Computed values

RPBE + transition-state theory with a kT/h prefactor predicts that O vacancy near the amorphous Y₂O₃/amorphous SiO₂ interface (0.7 Å into the amorphous Y2O3 from interface 1, total charge 0, reaction: the O vacancy + H2 → 2 H on its cations) (remark: one path at one site in one model; the H2 is bound to the site; not checked against measurements) has a log10 of the ZPE-corrected reverse rate constant in s⁻¹ at 125 °C of -2.1 and a log10 of the ZPE-corrected reverse rate constant in s⁻¹ at 400 °C of 4.3.
r2SCAN+rVV10 + transition-state theory with a kT/h prefactor gives O_2Ge≡Si• near the interface of SiO₂ on Ge(001) (1.1 Å into the amorphous SiO2 from interface 2, total charge 0, reaction: Si• + H2 → Si-H + H) (remark: one path at one site in one model; the bonds that change differ from those named; the released atom ends up bonded, not free; an end point may not be fully relaxed; the same calculation in HSE06 missed its lab check) a log10 of the ZPE-corrected reverse rate constant in s⁻¹ at 125 °C of -1.9 and a log10 of the ZPE-corrected reverse rate constant in s⁻¹ at 400 °C of 4.4.